First-principles data

MnNiAl in P6₃/mmc, no. 194, (11-20)-oriented surface, 8.3 Å film
functional: DFT (PBE)
D(E) averaged from about 0.2 eV below to about 0.2 eV above EF: 0.907 states/eV per atom
spin polarization P close to the Fermi level: -35.23 %
maximum site-projected spin moment: 3.303 Bohr magnetons

Rh, (111) film, about 11 Å thick, with Ir for the outermost Rh
functional: DFT (PBEsol)
D(E) averaged from about 0.2 eV below to about 0.2 eV above EF: 1.323 states/eV per atom

PdNiGeSi in Pmm2, no. 25, (110)-oriented surface, 9.4 Å film
functional: DFT (PBE)
D(E) averaged from about 0.2 eV below to about 0.2 eV above EF: 0.286 states/eV per atom

Ni₃Fe in Pmmn, no. 59, (100)-oriented surface, 8.1 Å film
functional: DFT (PBE)
D(E) averaged from about 0.2 eV below to about 0.2 eV above EF: 1.072 states/eV per atom
spin polarization P close to the Fermi level: -69.52 %
maximum site-projected spin moment: 2.939 Bohr magnetons

HfTaNbC3 in I4mm
functional: PW91
D(E) averaged from about 0.2 eV below to about 0.2 eV above EF: 0.322 states/eV per atom

LiBC₅, (010)-oriented slab, about 12 Å thick ({10-10} on the underlying hexagonal axes), with Ge for the outermost C
functional: DFT-LDA
D(E) averaged from about 0.2 eV below to about 0.2 eV above EF: 0.062 states/eV per atom

LaMn₂Ge₂ in I4/mmm, no. 139, (101)-oriented surface, 7.5 Å film
functional: DFT (PBEsol)
D(E) averaged from about 0.2 eV below to about 0.2 eV above EF: 0.783 states/eV per atom
spin polarization P close to the Fermi level: -8.17 %
maximum site-projected spin moment: 2.829 Bohr magnetons

LaO in Fm-3m, no. 225
functional: PBE+D3
D(E) averaged from about 0.2 eV below to about 0.2 eV above EF: 0.411 states/eV per atom
mean carrier speed at the Fermi energy: 8.599 10⁵ m/s

TiMo₃N₂ in Imm2, no. 44, (100)-oriented surface, 8.5 Å film
functional: DFT (PBE)
D(E) averaged from about 0.2 eV below to about 0.2 eV above EF: 0.793 states/eV per atom

Li₂RuSb₂ in Cmcm, no. 63
functional: DFT-LDA
D(E) averaged from about 0.2 eV below to about 0.2 eV above EF: 0.452 states/eV per atom

W₂FeB₂ in Immm, no. 71, (100)-oriented surface, 7.9 Å film
functional: DFT (PBE)
D(E) averaged from about 0.2 eV below to about 0.2 eV above EF: 0.563 states/eV per atom
spin polarization P close to the Fermi level: -14.16 %
maximum site-projected spin moment: 2.077 Bohr magnetons

CsCl-type MgRh in Pm-3m
functional: DFT (PBEsol)
remark: doubtful
D(E) averaged from about 0.2 eV below to about 0.2 eV above EF: 0.633 states/eV per atom

Ag3Al4 in R3m, (11-20) surface, 4.4 Å film
functional: DFT (PBE)
D(E) averaged from about 0.2 eV below to about 0.2 eV above EF: 0.371 states/eV per atom

Bi₃Se₄ in R-3m, no. 166, 2D slab, 2 layers
functional: DFT-LDA
D(E) averaged from about 0.2 eV below to about 0.2 eV above EF: 0.373 states/eV per atom

Hf2NbN3 in Cmcm, (001) surface, 6.7 Å film
functional: DFT (PBEsol)
D(E) averaged from about 0.2 eV below to about 0.2 eV above EF: 0.429 states/eV per atom

B2 RuAl in Pm-3m, (110) surface, 6.4 Å film
functional: DFT (PBEsol)
D(E) averaged from about 0.2 eV below to about 0.2 eV above EF: 1.002 states/eV per atom

Ni₃Sn in Pmmn, no. 59
functional: r2SCAN meta-GGA
remark: doubtful
D(E) averaged from about 0.2 eV below to about 0.2 eV above EF: 0.649 states/eV per atom

L11 NiCu
functional: revPBE
remark: doubtful
D(E) averaged from about 0.2 eV below to about 0.2 eV above EF: 0.828 states/eV per atom

NiAl₄ in I4/m, no. 87, (110)-oriented surface, 4.3 Å film
functional: DFT (PBEsol)
D(E) averaged from about 0.2 eV below to about 0.2 eV above EF: 0.686 states/eV per atom

NiCuAl2 in P4/mmm, (110) surface, 6.2 Å film
functional: DFT (PBEsol)
D(E) averaged from about 0.2 eV below to about 0.2 eV above EF: 0.429 states/eV per atom

In in Fm-3m, no. 225
functional: DFT (PBEsol)
D(E) averaged from about 0.2 eV below to about 0.2 eV above EF: 0.425 states/eV per atom
mean carrier speed at the Fermi energy: 15.10 10⁵ m/s

AgO in P4₂/mmc, no. 131, (101)-oriented surface, 5.6 Å film
functional: r²SCAN+D3(BJ)
D(E) averaged from about 0.2 eV below to about 0.2 eV above EF: 0.344 states/eV per atom

Ti₄CN₃ in C2/m, no. 12, (010)-oriented surface, 6.0 Å film
functional: r2SCAN meta-GGA
remark: doubtful
D(E) averaged from about 0.2 eV below to about 0.2 eV above EF: 0.500 states/eV per atom

BaAg₂As₂ in I4/mmm, no. 139, (100)-oriented surface, 4.5 Å film
functional: DFT (PBE)
remark: doubtful
D(E) averaged from about 0.2 eV below to about 0.2 eV above EF: 0.237 states/eV per atom

Li₄Cu₂AgAl in R-3m, no. 166, (11-20)-oriented surface, 10.6 Å film
functional: DFT (PBE)
D(E) averaged from about 0.2 eV below to about 0.2 eV above EF: 0.400 states/eV per atom

1T-TaS₂ in P-3m1, no. 164, 2D slab, 4 layers
functional: DFT (PBEsol)
D(E) averaged from about 0.2 eV below to about 0.2 eV above EF: 0.486 states/eV per atom

NiSi in Pmmn, no. 59, (100)-oriented surface, 17.7 Å film
functional: optB86b-vdW
D(E) averaged from about 0.2 eV below to about 0.2 eV above EF: 0.309 states/eV per atom

Ni₃AuIn₂ in I4mm, no. 107, (100)-oriented surface, 7.8 Å film
functional: DFT (PBE)
D(E) averaged from about 0.2 eV below to about 0.2 eV above EF: 0.734 states/eV per atom

alpha-Sn in Fd-3m, no. 227
functional: revPBE+D3(BJ)
remark: doubtful
D(E) averaged from about 0.2 eV below to about 0.2 eV above EF: 0.050 states/eV per atom

Ni₂MnGa in I4/mmm, no. 139
functional: DFT (PBEsol)
D(E) averaged from about 0.2 eV below to about 0.2 eV above EF: 0.451 states/eV per atom
mean carrier speed at the Fermi energy: 4.438 10⁵ m/s
spin polarization P close to the Fermi level: 7.21 %
maximum site-projected spin moment: 3.117 Bohr magnetons
experiment: Ni2MnGa (phase not stated): ordered moment 2.8 μB (for Mn, 100 K, polarised neutron diffraction)

Pt₂GaSb in Pmn2₁, no. 31, (100)-oriented surface, 5.7 Å film
functional: DFT (PBE)
D(E) averaged from about 0.2 eV below to about 0.2 eV above EF: 0.570 states/eV per atom

HfZr₂N₃ in I4/mmm, no. 139
functional: DFT (PBE)
D(E) averaged from about 0.2 eV below to about 0.2 eV above EF: 0.315 states/eV per atom
GH: 152.7 GPa
VRH Young's modulus: 382.0 GPa
elastic stiffness c11: 451.6 GPa
elastic stiffness c12: 206.6 GPa
elastic stiffness c13: 109.4 GPa